LiNbIrGa in F-43m by DFT (PBEsol) => minimum optical phonon frequency ω_min at the Γ point (imaginary modes negative) 184.6 1/cm, birefringence (n_e − n_o) 0.000
CuAlSTe in Cc, (001)-plane biaxial strain: +3%, cell clamped out of plane by DFT (PBEsol) => minimum optical phonon frequency ω_min at the Γ point (imaginary modes negative) 69.88 1/cm